Compound & Space group & System & Theory & Remark & Result \\
\hline
Cd$_2$HfZrO$_6$ & No. 146 & - & DFT-PBE & - & volume per atom 13.6 Å³ per atom \\
goethite (HFeO$_2$) & - & - & DFT-PBE & - & computed smallest valence-to-conduction band gap at the same k-point 0.475 eV \\
zircon-type ScAsO4 & I41/amd & - & MACE-MPA-0 (machine-learned potential) & - & formation energy -2.40 eV per atom \\
half-Heusler HfNiSi & - & pressurized to 4 GPa & DFT-r2SCAN & - & computed smallest valence-to-conduction band gap at the same k-point 1.398 eV \\
BiSb$_3$Se$_2$Te$_4$ & No. 8 & +0.8% (001) biaxial strain & DFT-PBEsol & - & longest Se–neighbour distance in the first coordination sphere 3.095 Å; strain perpendicular to the (001) plane -0.631 % \\
BaSrTi$_2$O$_6$ & No. 160 & -1% (0001) biaxial strain & PBE+U & - & m$_e$* 0.77 m_e \\
SnMoS$_2$Te$_2$ & No. 156 & - & DFT-PBEsol & doubtful: it includes the strain energy of another functional's geometry & formation energy -0.28 eV per atom \\
Al$_2$GeSiO$_7$ & No. 8 & - & DFT-PBEsol & doubtful & orientationally averaged effective hole mass (harmonic average) 1.855 m_e \\
NbVSiGe & No. 47 & - & DFT-PBE & - & computed band gap E$_g$ 0.00 eV \\
In$_4$Al$_2$N$_5$Sb & No. 8 & - & revTPSS & - & average DOS within approximately ±0.4 eV of the Fermi level 0.226 states/eV per atom \\
ScIn$_2$GaO$_6$ & No. 146 & - & MACE-MPA-0 (machine-learned potential) & - & lowest q = 0 optical phonon frequency ν$_{opt}$ (minus sign if imaginary) 127.4 cm-1 \\
TiZrCu & I4mm & - & DFT-r2SCAN & - & volume per atom 17.2 Å³ per atom \\
Ti2Pt2GeSi & P-4m2 & +1.5% biaxial strain in the (001) plane & PW91 & - & volume per atom 17.8 Å³ per atom \\
AgCuSn & I4/mmm & - & PBE+D3(BJ) & doubtful: it includes the strain energy of another functional's geometry & formation energy 0.09 eV per atom \\
NbWS$_2$Se$_2$ & - & free-standing 2D crystal, strained +0.75% along both in-plane axes & DFT-PBEsol & - & average DOS within approximately ±0.2 eV of the Fermi level 0.524 states/eV per atom \\
ScGe$_2$SbTe$_5$ & No. 156 & - & PET-MAD-S 1.6 (machine-learned potential) & doubtful: it includes the strain energy of another functional's geometry & formation energy -0.44 eV per atom \\